First-principles data

Si: silicon with 2 B added and 3 Si removed, in charge state −1, structure 489986
functional: PBEsol
energy referenced to the starting point: -0.24 eV

HfO2: the (−111) surface of monoclinic HfO2 with 2 F, 2 N, 1 O and 1 H added, structure 9c14bf
functional: PBEsol
energy referenced to the starting point: -0.32 eV

TiN: the TiN(001) surface with 1 Cl, 1 O and 1 H added, and 1 Ti removed, structure ea5ec0
functional: PBEsol
energy referenced to the starting point: 1.13 eV